Calculated properties

Pd4Mo in No. 87 by MEAM (force field) → wavenumber of the lowest-lying optical phonon at the Brillouin zone centre (negative if imaginary) 122.7 cm-1
Na5NpO6 in C2/m by PBEsol (remark: doubtful) → mh* (harmonic average over directions) 3.163 m₀
Ta2MoOs in Fm-3m, +4.5% biaxial strain in the (111) plane by PBEsol → atomic volume 16.8 Å3/atom
Mn3Ta5 in No. 123, +1.5% strain applied along the [001] axis by r2SCAN → length of lattice vector a 3.069 angstrom, lattice parameter c 13.00 angstrom, density 14.51 g/cc, mean nearest-neighbour distance 2.654 angstrom, shortest Ta nearest-neighbour distance 2.651 angstrom, first-shell Ta bond distance (max.) 3.435 angstrom
MnIrCoSn in F-43m by TPSS → density of states N(E) averaged over approximately EF ± 0.2 eV 0.281 states/eV per atom, Fermi-surface average of vF 5.974 10⁵ m/s, spin polarisation of the electronic states near the Fermi level 83.89 %, highest spin magnetic moment among all atomic sites 3.419 μ_B
In5AsSb4 in No. 160 by PBEsol → density of states N(E) averaged over approximately EF ± 0.2 eV 0.046 states/eV per atom
MnP-type nickel monosilicide, +4.5% [001]/[010] shear strain by HSE06 → density of states N(E) averaged over approximately EF ± 0.2 eV 0.193 states/eV per atom
BeZnSi2As4 in P1 by r2SCAN → enthalpy of formation -0.28 eV per atom
Sc4GeSe3 in No. 13, (001)-plane biaxial strain: -2% by r2SCAN → density of states N(E) averaged over approximately EF ± 0.4 eV 0.409 states/eV per atom, E(ε) − E(0) 7.815 meV/atom, mean in-plane normal stress in the tension-positive convention -3.003 GPa
Al2Cu3AgIr2 in No. 160, (0001)-plane biaxial strain: +2% by r2SCAN → density of states N(E) averaged over approximately EF ± 0.2 eV 0.397 states/eV per atom, E(ε) − E(0) 11.93 meV/atom, mean in-plane normal stress in the tension-positive convention 7.221 GPa
SnNi5As2 in No. 71 by MACE-MPA-0 (machine-learned potential) → atomic volume 13.9 Å3/atom
Zn2SnPb2Se5 in No. 107 by HSE06 → calculated band-gap energy 0.50 eV